With HSE06 (partly with r2SCAN force constants) + T-matrix and Boltzmann transport, we obtain for H on C's site in 3C-SiC [F-43m] (neutral, 1 unpaired electron, H relaxed off the site, 1e20 defects/cm³) (remark: the same calculation in r2SCAN missed its lab check; leaves out scattering by the defect's spin or reorientation; may not be converged in the phonon mesh; from a small supercell, whose images affect the defect strongly) a κ$_L$ reduction at 300 K of 66 % and an additional thermal resistivity at 300 K of 3.6 m K/kW.